Calculated properties

Task: estimate the LDA result for LiVSe2 (R3m).
Answer: CBM effective mass 0.90 m_0

Task: estimate the r²SCAN result for tetragonal ordered Mg<sub>0.5</sub>Hg<sub>0.5</sub>GeP<sub>2</sub> (I-4, no. 82) (-1.2% uniaxial strain along [001]).
Answer: CBM effective mass 0.14 m_0

Q: What does HSE give for In4Al2P5As (P3m1) (+1.6% biaxial strain in the (0001) plane)?
A: The CBM effective mass is 0.11 m_0.

Q: What does MS0 give for trigonal Cd<sub>2</sub>Mg<sub>4</sub>S<sub>5</sub>Se (P3m1, no. 156)?
A: The CBM effective mass is 0.29 m_0.

Q: What does r2SCAN+rVV10 give for C3H5N3O8 (Cmc21) (-1% biaxial strain in the (001) plane) (remark: doubtful)?
A: The CBM effective mass is 6.33 m_0.

Task: estimate the GGA-PBEsol result for trigonal CaPbTeO<sub>6</sub> (P312, no. 149) (on the lattice of SrPbTeO6).
Answer: CBM effective mass 0.39 m_0

Q: What does rev-vdW-DF2 give for rhombohedral Ge<sub>2</sub>S<sub>3</sub>H<sub>2</sub> (R-3, no. 148)?
A: The CBM effective mass is 0.72 m_0.

Q: What does GGA-PBEsol give for rhombohedral ordered PbSe<sub>0.8</sub>Te<sub>0.2</sub> (R3m, no. 160)?
A: The CBM effective mass is 0.35 m_0.

Task: estimate the GGA-PBEsol result for monoclinic Ga<sub>5</sub>AlP<sub>2</sub>Sb<sub>4</sub> (C2, no. 5).
Answer: CBM effective mass 0.05 m_0

Q: What does LDA give for orthorhombic ScInTe<sub>3</sub> (Cmc2<sub>1</sub>, no. 36)?
A: The CBM effective mass is 0.45 m_0.

Q: What does LDA give for ZrSn2S4Se2 (Cm) (+0.8% uniaxial strain along [010])?
A: The CBM effective mass is 0.75 m_0.

Task: estimate the GGA-PBEsol result for stannite-type CuMn<sub>2</sub>InSe<sub>4</sub> (I-42m, no. 121).
Answer: CBM effective mass 0.26 m_0